{"formula": "wurtzite Ga0.67Sc0.33N(0001) film sandwiched between Si-terminated CoSi2(111) electrodes under short-circuit conditions", "case": "8 cation planes thick, ordered alloy with zigzag chains of the rarer cation, fluorite-type CoSi2 strained to fit the film, abrupt single-domain model, planes counted from the interface that the polarization points away from", "xc": "r2SCAN+rVV10", "remark": "not checked against measurements", "mean cation Bader charge in cation plane 1 [e]": 1.67, "mean cation Bader charge in cation plane 2 [e]": 1.69, "mean cation Bader charge in cation plane 3 [e]": 1.69, "mean cation Bader charge in cation plane 4 [e]": 1.70, "mean cation Bader charge in cation plane 5 [e]": 1.70, "mean cation Bader charge in cation plane 6 [e]": 1.69}